DFT results

Task: estimate the DFT-LDA result for orthorhombic MgIrRuFeC (Pmmm) (remark: not the ground state; doubtful).
Answer: formation enthalpy -0.04 eV per atom

Q: What does optPBE-vdW give for orthorhombic Pd<sub>2</sub>InPb<sub>3</sub> (Fmm2)?
A: The formation enthalpy is -0.22 eV per atom.

Q: What does GGA-PBEsol give for Pt5Ni3 (P4/mmm) (spins ferromagnetic)?
A: The formation enthalpy is -0.07 eV per atom.

Experimentally, Cu2Te (phase not stated) has a formation enthalpy of -0.144 eV/atom (298.15 K).
Task: estimate the HSE06+D3(BJ) result for monoclinic Cu<sub>2</sub>Te (C2/m) (remark: doubtful: it includes the strain energy of another functional's geometry).
Answer: formation enthalpy -0.09 eV per atom

Task: estimate the HSE06 hybrid DFT result for monoclinic CsAsH (C2/m).
Answer: formation enthalpy -0.35 eV per atom

Task: estimate the GGA-PBEsol result for hexagonal KScS<sub>2</sub> (P6<sub>3</sub>/mmc).
Answer: formation enthalpy -1.82 eV per atom

Q: What does HSE06 hybrid DFT give for tetragonal Rb<sub>2</sub>AgBr<sub>7</sub> (I4/mmm)?
A: The formation enthalpy is -0.87 eV per atom.

Q: What does GAM give for Ba4Ag8SnBiAs6 (I-42m)?
A: The formation enthalpy is -0.21 eV per atom.

Q: What does PET-MAD-S 1.6 (machine-learned potential) give for Cu2In3Au2 (C2/m)?
A: The formation enthalpy is -0.06 eV per atom.

Task: estimate the DFT-LDA result for Ru3Ir (Pmm2) (remark: doubtful: it includes the strain energy of another functional's geometry).
Answer: formation enthalpy -0.02 eV per atom

Q: What does LAK give for Ga2Al3PAs4 (Imm2) (remark: doubtful: it includes the strain energy of another functional's geometry)?
A: The formation enthalpy is -0.56 eV per atom.

Task: estimate the GGA-PBEsol result for tetragonal Ti<sub>5</sub>WRu<sub>4</sub> (P4/mmm).
Answer: formation enthalpy -0.60 eV per atom

Task: estimate the HSE06 hybrid DFT result for trigonal Ba<sub>3</sub>Mg<sub>2</sub>Cu<sub>2</sub>Sb<sub>4</sub> (P-3m1).
Answer: formation enthalpy -0.90 eV per atom

Q: What does HSE06 hybrid DFT give for tetragonal Ta<sub>5</sub>NbSi<sub>4</sub> (P4/m) (remark: doubtful: it includes the strain energy of another functional's geometry)?
A: The formation enthalpy is -0.68 eV per atom.

Q: What does r2SCAN-L give for monoclinic Sc<sub>3</sub>Au<sub>2</sub>Zn<sub>4</sub> (C2/m) (remark: doubtful: it includes the strain energy of another functional's geometry)?
A: The formation enthalpy is -0.52 eV per atom.

Task: estimate the r2SCAN meta-GGA result for cubic ZrFeRhIn (F-43m).
Answer: formation enthalpy -0.37 eV per atom

Q: What does N12 give for PbGeAs2 (Fdd2) (remark: doubtful: it relaxed to a cell whose proportions differ from the given one's by over 8%)?
A: The formation enthalpy is 0.07 eV per atom.

Task: estimate the LAK result for monoclinic Ge<sub>2</sub>ZrTiO<sub>6</sub> (Pm) (remark: doubtful: it includes the strain energy of another functional's geometry).
Answer: formation enthalpy -2.57 eV per atom

Q: What does RPA@PBEsol give for rhombohedral MnFe<sub>2</sub>Al<sub>4</sub> (R-3m) (remark: not the ground state; doubtful: it includes the strain energy of another functional's geometry)?
A: The formation enthalpy is -0.23 eV per atom.

Q: What does PET-MAD-S 1.6 (machine-learned potential) give for tetragonal Cu<sub>8</sub>Ge (I4/mmm)?
A: The formation enthalpy is 0.02 eV per atom.

Q: What does r2SCAN meta-GGA give for orthorhombic LiAgInTaTe<sub>4</sub> (P222)?
A: The formation enthalpy is -0.29 eV per atom.

Q: What does DFT-LDA give for trigonal MoSn<sub>4</sub>C<sub>5</sub> (P3m1) (remark: doubtful: it includes the strain energy of another functional's geometry)?
A: The formation enthalpy is 0.85 eV per atom.

Task: estimate the RPA@r2SCAN result for cubic Rh<sub>2</sub>AuGe (Fm-3m).
Answer: formation enthalpy -0.13 eV per atom

Q: What does rev-vdW-DF2 give for Ga3SbSTe5 (R3m)?
A: The formation enthalpy is -0.19 eV per atom.